Calculated properties

## Mg3N4SrTi (Cm)
r²SCAN results
vibrational free energy at 50 K: 70 meV atom⁻¹
vibrational free energy at 100 K: 69 meV atom⁻¹
vibrational free energy at 200 K: 62 meV atom⁻¹
vibrational free energy at 298 K: 47 meV atom⁻¹
vibrational free energy at 600 K: -32 meV atom⁻¹
vibrational free energy at 1000 K: -193 meV atom⁻¹

## AsO6SrTa (P312), 600 K
r²SCAN results
lattice thermal conductivity κL: 2.6 W/(m·K)
phonon thermal conductivity of the isotopically pure crystal: 2.6 W/(m·K)
lattice thermal conductivity at a crystallite size of 100 nm: 2.2 W/(m·K)
lattice contribution to the thermal diffusivity: 0.94 mm²/s
CV: 2.81 MJ/(m³ K)
specific-heat-weighted anharmonic phonon linewidth in percent of frequency: 4.3

## ThCl4 (thorium tetrachloride) (I41/a), 600 K
r2SCAN+rVV10 results
100 × F_cubic/F_harmonic at classical thermal displacements: 24
4ph percentage of the scattering rate of heat-carrying modes: 13
percentage of lattice thermal conductivity from wave-like tunnelling: 18

## F3Sn (Fm-3m)
r²SCAN results
energy above the convex hull: 36 meV atom⁻¹
atomization energy per atom: 4.04 eV/atom
crystallographic density Dx: 3.54 g/cc
ΔEf with SOC: -2.560 eV/atom

## CaMg2N4W (Pmn21), electron carriers
HSE06 + spin-orbit coupling results
maximum PF/τ at 300 K: 7.2 ×10¹⁰ W/(m K² s)
maximum PF/τ at 600 K: 21 ×10¹⁰ W/(m K² s)
maximum PF/τ at 900 K: 32 ×10¹⁰ W/(m K² s)

## LaPN2 (C2/c)
r²SCAN results
remark: without LO-TO splitting
ω_max(Γ): 990 cm^-1

## SrGeO3 (P212121)
r²SCAN results
centre of the most intense infrared absorption band: 284 cm^-1
infrared intensity IIR of the strongest IR-active phonon: 304 km/mol
total infrared intensity: 2587 km/mol
frequency of the highest polar LO mode: 854 cm^-1

## Ba(PF6)2 (barium hexafluorophosphate) (P1)
r2SCAN and r2SCAN+rVV10 results
remark: signs depend on the cell's orientation
linear electro-optic coefficient r13: -0.03 pm/V
linear electro-optic coefficient r33: 0.02 pm/V
linear electro-optic coefficient r51: -0.01 pm/V
linear electro-optic coefficient r43: 0.00 pm/V
linear electro-optic coefficient r42: 0.00 pm/V
linear electro-optic coefficient r53: 0.00 pm/V